Computed values

formula  space group  functional  result
Rb₂MnP₂S₆  #14  r2SCAN+rVV10  shear elastic modulus 11.2 GPa; tensile modulus 28.6 GPa; Poisson ratio (ν) 0.28; crystallographic density D_x 2.87 g/cm3; bulk modulus B 20.8 GPa; universal anisotropy 1.9
BaB2Te2S6  P-1  r2SCAN+rVV10  elastic stiffness constant C45 -1.6 GPa; elastic stiffness constant C46 1.9 GPa; elastic stiffness constant C56 0.9 GPa
SrGaMoO5  C2/c  r2SCAN+U  avg. spin mag. moment per Mo (own + induced) 1 μ_B
Ba6Ti5S15F  C2221  r2SCAN  electron density-of-states effective mass 3.1 mₑ; 300 K effective density of conduction-band states N_C 1.4e+20 cm^-3; energy distance to the next-lowest conduction band with the same spin orientation 0.00 eV; hole effective mass m_p* 2.4 mₑ; m_dh* 2.1 mₑ; 300 K effective density of valence-band states N_V 7.8e+19 cm^-3